At the binary-encounter-Bethe (BEB) theory on G0W0 levels//ωB97X-D3(BJ) level, gaseous ZrCl3I (name: trichloroiodozirconium) (remark: not checked against measurements) shows an ionization rate constant K_iz for Maxwellian electrons at T_e = 2 eV of 4.8e-16 m³/s, an ionization rate constant K_iz for Maxwellian electrons at T_e = 3 eV of 4.4e-15 m³/s, an ionization rate constant K_iz for Maxwellian electrons at T_e = 5 eV of 2.9e-14 m³/s and an ionization rate constant K_iz for Maxwellian electrons at T_e = 10 eV of 1.5e-13 m³/s.
At the binary-encounter-Bethe (BEB) theory on G0W0 levels//ωB97X-D3(BJ) level, gaseous CI3 (name: triiodomethyl radical) (remark: not checked against measurements) shows an ionization rate constant K_iz for Maxwellian electrons at T_e = 2 eV of 1.2e-15 m³/s, an ionization rate constant K_iz for Maxwellian electrons at T_e = 3 eV of 7.8e-15 m³/s, an ionization rate constant K_iz for Maxwellian electrons at T_e = 5 eV of 4.1e-14 m³/s and an ionization rate constant K_iz for Maxwellian electrons at T_e = 10 eV of 1.7e-13 m³/s.
At the binary-encounter-Bethe (BEB) theory on G0W0 levels//ωB97X-D3(BJ) level, gaseous TiMe3 (name: trimethyltitanium) (remark: not checked against measurements) shows an ionization rate constant K_iz for Maxwellian electrons at T_e = 2 eV of 6e-16 m³/s, an ionization rate constant K_iz for Maxwellian electrons at T_e = 3 eV of 4.2e-15 m³/s, an ionization rate constant K_iz for Maxwellian electrons at T_e = 5 eV of 2.4e-14 m³/s and an ionization rate constant K_iz for Maxwellian electrons at T_e = 10 eV of 1.1e-13 m³/s.
At the binary-encounter-Bethe (BEB) theory on G0W0 levels//ωB97X-D3(BJ) level, gaseous V(O)Me3 (name: trimethyloxovanadium) (remark: not checked against measurements) shows an ionization rate constant K_iz for Maxwellian electrons at T_e = 2 eV of 2.9e-16 m³/s, an ionization rate constant K_iz for Maxwellian electrons at T_e = 3 eV of 2.7e-15 m³/s, an ionization rate constant K_iz for Maxwellian electrons at T_e = 5 eV of 1.9e-14 m³/s and an ionization rate constant K_iz for Maxwellian electrons at T_e = 10 eV of 1e-13 m³/s.
At the binary-encounter-Bethe (BEB) theory on G0W0 levels//ωB97X-D3(BJ) level, gaseous YBr2 (name: yttrium dibromide) (remark: not checked against measurements) shows an ionization rate constant K_iz for Maxwellian electrons at T_e = 2 eV of 1.3e-15 m³/s, an ionization rate constant K_iz for Maxwellian electrons at T_e = 3 eV of 7.1e-15 m³/s, an ionization rate constant K_iz for Maxwellian electrons at T_e = 5 eV of 3.4e-14 m³/s and an ionization rate constant K_iz for Maxwellian electrons at T_e = 10 eV of 1.3e-13 m³/s.
At the binary-encounter-Bethe (BEB) theory on G0W0 levels//ωB97X-D3(BJ) level, gaseous Sc(OH)3 (name: trihydroxoscandium) (remark: not checked against measurements) shows an ionization rate constant K_iz for Maxwellian electrons at T_e = 2 eV of 2e-16 m³/s, an ionization rate constant K_iz for Maxwellian electrons at T_e = 3 eV of 1.8e-15 m³/s, an ionization rate constant K_iz for Maxwellian electrons at T_e = 5 eV of 1.3e-14 m³/s and an ionization rate constant K_iz for Maxwellian electrons at T_e = 10 eV of 6.6e-14 m³/s.
At the binary-encounter-Bethe (BEB) theory on Hartree-Fock orbitals with an ωB97M-V threshold level, gaseous Ni(dmae)2 (name: bis(2-dimethylaminoethoxo)nickel) (remark: not checked against measurements) shows an ionization rate constant K_iz for Maxwellian electrons at T_e = 2 eV of 9.2e-16 m³/s, an ionization rate constant K_iz for Maxwellian electrons at T_e = 3 eV of 5.6e-15 m³/s, an ionization rate constant K_iz for Maxwellian electrons at T_e = 5 eV of 3.3e-14 m³/s and an ionization rate constant K_iz for Maxwellian electrons at T_e = 10 eV of 1.8e-13 m³/s.
At the binary-encounter-Bethe (BEB) theory on G0W0 levels//ωB97X-D3(BJ) level, gaseous Mo(MeCp)2 (name: bis(methylcyclopentadienyl)molybdenum) (remark: not checked against measurements) shows an ionization rate constant K_iz for Maxwellian electrons at T_e = 2 eV of 3.7e-15 m³/s, an ionization rate constant K_iz for Maxwellian electrons at T_e = 3 eV of 1.7e-14 m³/s, an ionization rate constant K_iz for Maxwellian electrons at T_e = 5 eV of 7.8e-14 m³/s and an ionization rate constant K_iz for Maxwellian electrons at T_e = 10 eV of 3.2e-13 m³/s.
At the binary-encounter-Bethe (BEB) theory on G0W0 levels//ωB97X-D3(BJ) level, gaseous HfCl(OH) (name: chloro(hydroxo)hafnium) (remark: not checked against measurements; the spin-orbit correction may lower a closed shell slightly too much) shows an ionization rate constant K_iz for Maxwellian electrons at T_e = 2 eV of 1.1e-15 m³/s, an ionization rate constant K_iz for Maxwellian electrons at T_e = 3 eV of 5.6e-15 m³/s, an ionization rate constant K_iz for Maxwellian electrons at T_e = 5 eV of 2.5e-14 m³/s and an ionization rate constant K_iz for Maxwellian electrons at T_e = 10 eV of 9.9e-14 m³/s.
According to binary-encounter-Bethe (BEB) theory on G0W0 levels//ωB97X-D3(BJ), gaseous SiF2(NHMe) (name: difluoro(methylamido)silicon) (remark: not checked against measurements) has an ionization rate constant K_iz for Maxwellian electrons at T_e = 2 eV of 2.1e-16 m³/s, an ionization rate constant K_iz for Maxwellian electrons at T_e = 3 eV of 1.6e-15 m³/s, an ionization rate constant K_iz for Maxwellian electrons at T_e = 5 eV of 1.1e-14 m³/s and an ionization rate constant K_iz for Maxwellian electrons at T_e = 10 eV of 6e-14 m³/s.
At the binary-encounter-Bethe (BEB) theory on G0W0 levels//ωB97X-D3(BJ) level, gaseous FeI2(CO)4 (name: tetracarbonyldiiodoiron) (remark: not checked against measurements) shows an ionization rate constant K_iz for Maxwellian electrons at T_e = 2 eV of 1.2e-15 m³/s, an ionization rate constant K_iz for Maxwellian electrons at T_e = 3 eV of 7.8e-15 m³/s, an ionization rate constant K_iz for Maxwellian electrons at T_e = 5 eV of 4.2e-14 m³/s and an ionization rate constant K_iz for Maxwellian electrons at T_e = 10 eV of 1.9e-13 m³/s.
According to binary-encounter-Bethe (BEB) theory on G0W0 levels//ωB97X-D3(BJ), gaseous SnMe3 (name: trimethyltin) (remark: not checked against measurements) has an ionization rate constant K_iz for Maxwellian electrons at T_e = 2 eV of 7.7e-16 m³/s, an ionization rate constant K_iz for Maxwellian electrons at T_e = 3 eV of 4.7e-15 m³/s, an ionization rate constant K_iz for Maxwellian electrons at T_e = 5 eV of 2.6e-14 m³/s and an ionization rate constant K_iz for Maxwellian electrons at T_e = 10 eV of 1.2e-13 m³/s.
According to binary-encounter-Bethe (BEB) theory on Hartree-Fock orbitals with an ωB97M-V threshold, gaseous MgH(OiPr) (name: hydrido(isopropoxo)magnesium) (remark: not checked against measurements) has an ionization rate constant K_iz for Maxwellian electrons at T_e = 2 eV of 3.4e-16 m³/s and an ionization rate constant K_iz for Maxwellian electrons at T_e = 3 eV of 2.7e-15 m³/s.
At the binary-encounter-Bethe (BEB) theory on G0W0 levels//ωB97X-D3(BJ) level, gaseous V(NtBu)H3 (name: (tert-butylimido)trihydridovanadium) (remark: not checked against measurements) shows an ionization rate constant K_iz for Maxwellian electrons at T_e = 2 eV of 3.9e-16 m³/s, an ionization rate constant K_iz for Maxwellian electrons at T_e = 3 eV of 3.5e-15 m³/s, an ionization rate constant K_iz for Maxwellian electrons at T_e = 5 eV of 2.4e-14 m³/s and an ionization rate constant K_iz for Maxwellian electrons at T_e = 10 eV of 1.3e-13 m³/s.
According to binary-encounter-Bethe (BEB) theory on Hartree-Fock orbitals with an ωB97M-V threshold, gaseous ScF (name: scandium monofluoride) (remark: not checked against measurements; its ionization threshold is unsure; spin-contaminated) has an ionization rate constant K_iz for Maxwellian electrons at T_e = 2 eV of 1.8e-15 m³/s, an ionization rate constant K_iz for Maxwellian electrons at T_e = 3 eV of 7.1e-15 m³/s, an ionization rate constant K_iz for Maxwellian electrons at T_e = 5 eV of 2.4e-14 m³/s and an ionization rate constant K_iz for Maxwellian electrons at T_e = 10 eV of 7e-14 m³/s.
According to binary-encounter-Bethe (BEB) theory on G0W0 levels//ωB97X-D3(BJ), gaseous SbF5 (name: antimony pentafluoride) (remark: not checked against measurements) has an ionization rate constant K_iz for Maxwellian electrons at T_e = 2 eV of 1.3e-17 m³/s, an ionization rate constant K_iz for Maxwellian electrons at T_e = 3 eV of 2.8e-16 m³/s, an ionization rate constant K_iz for Maxwellian electrons at T_e = 5 eV of 3.8e-15 m³/s and an ionization rate constant K_iz for Maxwellian electrons at T_e = 10 eV of 3.3e-14 m³/s.
At the binary-encounter-Bethe (BEB) theory on G0W0 levels//ωB97X-D3(BJ) level, gaseous Ta(NH2)5 (name: pentaamidotantalum) (remark: not checked against measurements) shows an ionization rate constant K_iz for Maxwellian electrons at T_e = 2 eV of 9.1e-16 m³/s, an ionization rate constant K_iz for Maxwellian electrons at T_e = 3 eV of 6.1e-15 m³/s, an ionization rate constant K_iz for Maxwellian electrons at T_e = 5 eV of 3.4e-14 m³/s and an ionization rate constant K_iz for Maxwellian electrons at T_e = 10 eV of 1.6e-13 m³/s.
At the binary-encounter-Bethe (BEB) theory on G0W0 levels//ωB97X-D3(BJ) level, gaseous Si(NiPr2) (name: (diisopropylamido)silicon) (remark: not checked against measurements) shows an ionization rate constant K_iz for Maxwellian electrons at T_e = 2 eV of 1.5e-15 m³/s, an ionization rate constant K_iz for Maxwellian electrons at T_e = 3 eV of 8e-15 m³/s, an ionization rate constant K_iz for Maxwellian electrons at T_e = 5 eV of 4e-14 m³/s and an ionization rate constant K_iz for Maxwellian electrons at T_e = 10 eV of 1.8e-13 m³/s.
According to binary-encounter-Bethe (BEB) theory on G0W0 levels//ωB97X-D3(BJ), gaseous CHClI (name: chloroiodomethyl radical) (remark: not checked against measurements) has an ionization rate constant K_iz for Maxwellian electrons at T_e = 2 eV of 4.9e-16 m³/s, an ionization rate constant K_iz for Maxwellian electrons at T_e = 3 eV of 3.5e-15 m³/s, an ionization rate constant K_iz for Maxwellian electrons at T_e = 5 eV of 2e-14 m³/s and an ionization rate constant K_iz for Maxwellian electrons at T_e = 10 eV of 9.2e-14 m³/s.
According to binary-encounter-Bethe (BEB) theory on G0W0 levels//ωB97X-D3(BJ), gaseous YI2 (name: yttrium diiodide) (remark: not checked against measurements) has an ionization rate constant K_iz for Maxwellian electrons at T_e = 2 eV of 1.8e-15 m³/s, an ionization rate constant K_iz for Maxwellian electrons at T_e = 3 eV of 9.8e-15 m³/s, an ionization rate constant K_iz for Maxwellian electrons at T_e = 5 eV of 4.6e-14 m³/s and an ionization rate constant K_iz for Maxwellian electrons at T_e = 10 eV of 1.7e-13 m³/s.
At the binary-encounter-Bethe (BEB) theory on G0W0 levels//ωB97X-D3(BJ) level, gaseous InH3(OMe2) (name: (dimethyl ether)trihydridoindium) (remark: not checked against measurements) shows an ionization rate constant K_iz for Maxwellian electrons at T_e = 2 eV of 3.8e-16 m³/s, an ionization rate constant K_iz for Maxwellian electrons at T_e = 3 eV of 2.9e-15 m³/s, an ionization rate constant K_iz for Maxwellian electrons at T_e = 5 eV of 1.8e-14 m³/s and an ionization rate constant K_iz for Maxwellian electrons at T_e = 10 eV of 9.3e-14 m³/s.
According to binary-encounter-Bethe (BEB) theory on G0W0 levels//ωB97X-D3(BJ), gaseous Ru(EtCp)Et(CO)2 (name: dicarbonyl(ethyl)(ethylcyclopentadienyl)ruthenium) (remark: not checked against measurements) has an ionization rate constant K_iz for Maxwellian electrons at T_e = 2 eV of 1.3e-15 m³/s, an ionization rate constant K_iz for Maxwellian electrons at T_e = 3 eV of 8.9e-15 m³/s, an ionization rate constant K_iz for Maxwellian electrons at T_e = 5 eV of 5.2e-14 m³/s and an ionization rate constant K_iz for Maxwellian electrons at T_e = 10 eV of 2.6e-13 m³/s.
According to binary-encounter-Bethe (BEB) theory on Hartree-Fock orbitals with an ωB97M-V threshold, gaseous MgH(OEt) (name: ethoxohydridomagnesium) (remark: not checked against measurements) has an ionization rate constant K_iz for Maxwellian electrons at T_e = 2 eV of 2.8e-16 m³/s, an ionization rate constant K_iz for Maxwellian electrons at T_e = 3 eV of 2.3e-15 m³/s, an ionization rate constant K_iz for Maxwellian electrons at T_e = 5 eV of 1.4e-14 m³/s and an ionization rate constant K_iz for Maxwellian electrons at T_e = 10 eV of 7.3e-14 m³/s.
At the binary-encounter-Bethe (BEB) theory on G0W0 levels//ωB97X-D3(BJ) level, gaseous SiI(OMe) (name: iodo(methoxo)silicon) (remark: not checked against measurements) shows an ionization rate constant K_iz for Maxwellian electrons at T_e = 2 eV of 7e-16 m³/s, an ionization rate constant K_iz for Maxwellian electrons at T_e = 3 eV of 4.8e-15 m³/s, an ionization rate constant K_iz for Maxwellian electrons at T_e = 5 eV of 2.6e-14 m³/s and an ionization rate constant K_iz for Maxwellian electrons at T_e = 10 eV of 1.2e-13 m³/s.
According to binary-encounter-Bethe (BEB) theory on G0W0 levels//ωB97X-D3(BJ), gaseous SnMe3(SiCl3) (name: trimethyl(trichlorosilyl)tin) (remark: not checked against measurements) has an ionization rate constant K_iz for Maxwellian electrons at T_e = 2 eV of 6.1e-16 m³/s, an ionization rate constant K_iz for Maxwellian electrons at T_e = 3 eV of 5.4e-15 m³/s, an ionization rate constant K_iz for Maxwellian electrons at T_e = 5 eV of 3.7e-14 m³/s and an ionization rate constant K_iz for Maxwellian electrons at T_e = 10 eV of 2e-13 m³/s.
At the binary-encounter-Bethe (BEB) theory on G0W0 levels//ωB97X-D3(BJ) level, gaseous MoCpMe(CO)3 (name: tricarbonyl(cyclopentadienyl)(methyl)molybdenum) (remark: not checked against measurements) shows an ionization rate constant K_iz for Maxwellian electrons at T_e = 2 eV of 1.3e-15 m³/s, an ionization rate constant K_iz for Maxwellian electrons at T_e = 3 eV of 8.2e-15 m³/s, an ionization rate constant K_iz for Maxwellian electrons at T_e = 5 eV of 4.5e-14 m³/s and an ionization rate constant K_iz for Maxwellian electrons at T_e = 10 eV of 2.1e-13 m³/s.
According to binary-encounter-Bethe (BEB) theory on G0W0 levels//ωB97X-D3(BJ), gaseous Se(NH2)(OtBu) (name: amido(tert-butoxo)selenium) (remark: not checked against measurements) has an ionization rate constant K_iz for Maxwellian electrons at T_e = 2 eV of 6.3e-16 m³/s, an ionization rate constant K_iz for Maxwellian electrons at T_e = 3 eV of 4.6e-15 m³/s, an ionization rate constant K_iz for Maxwellian electrons at T_e = 5 eV of 2.8e-14 m³/s and an ionization rate constant K_iz for Maxwellian electrons at T_e = 10 eV of 1.4e-13 m³/s.
At the binary-encounter-Bethe (BEB) theory on G0W0 levels//ωB97X-D3(BJ) level, gaseous Hf(NMe2)(OH)3 (name: (dimethylamido)trihydroxohafnium) (remark: not checked against measurements) shows an ionization rate constant K_iz for Maxwellian electrons at T_e = 2 eV of 5.7e-16 m³/s, an ionization rate constant K_iz for Maxwellian electrons at T_e = 3 eV of 4.2e-15 m³/s, an ionization rate constant K_iz for Maxwellian electrons at T_e = 5 eV of 2.6e-14 m³/s and an ionization rate constant K_iz for Maxwellian electrons at T_e = 10 eV of 1.3e-13 m³/s.
At the binary-encounter-Bethe (BEB) theory on G0W0 levels//ωB97X-D3(BJ) level, gaseous SbFBr2 (name: dibromofluoroantimony) (remark: not checked against measurements) shows an ionization rate constant K_iz for Maxwellian electrons at T_e = 2 eV of 3.7e-16 m³/s, an ionization rate constant K_iz for Maxwellian electrons at T_e = 3 eV of 3.2e-15 m³/s, an ionization rate constant K_iz for Maxwellian electrons at T_e = 5 eV of 2.1e-14 m³/s and an ionization rate constant K_iz for Maxwellian electrons at T_e = 10 eV of 1e-13 m³/s.
According to binary-encounter-Bethe (BEB) theory on G0W0 levels//ωB97X-D3(BJ), gaseous SiH(SiH3)2 (name: hydridobis(silyl)silicon) (remark: not checked against measurements) has an ionization rate constant K_iz for Maxwellian electrons at T_e = 2 eV of 6.1e-16 m³/s, an ionization rate constant K_iz for Maxwellian electrons at T_e = 3 eV of 4.3e-15 m³/s, an ionization rate constant K_iz for Maxwellian electrons at T_e = 5 eV of 2.5e-14 m³/s and an ionization rate constant K_iz for Maxwellian electrons at T_e = 10 eV of 1.2e-13 m³/s.
According to binary-encounter-Bethe (BEB) theory on G0W0 levels//ωB97X-D3(BJ), gaseous BMe2(OPh) (name: dimethyl(phenoxy)borane) (remark: not checked against measurements) has an ionization rate constant K_iz for Maxwellian electrons at T_e = 2 eV of 6e-16 m³/s, an ionization rate constant K_iz for Maxwellian electrons at T_e = 3 eV of 4.7e-15 m³/s, an ionization rate constant K_iz for Maxwellian electrons at T_e = 5 eV of 3.1e-14 m³/s and an ionization rate constant K_iz for Maxwellian electrons at T_e = 10 eV of 1.6e-13 m³/s.
At the binary-encounter-Bethe (BEB) theory on G0W0 levels//ωB97X-D3(BJ) level, gaseous TaCl5(PMe3) (name: pentachloro(trimethylphosphine)tantalum) (remark: not checked against measurements) shows an ionization rate constant K_iz for Maxwellian electrons at T_e = 2 eV of 7.7e-16 m³/s, an ionization rate constant K_iz for Maxwellian electrons at T_e = 3 eV of 7e-15 m³/s, an ionization rate constant K_iz for Maxwellian electrons at T_e = 5 eV of 4.9e-14 m³/s and an ionization rate constant K_iz for Maxwellian electrons at T_e = 10 eV of 2.5e-13 m³/s.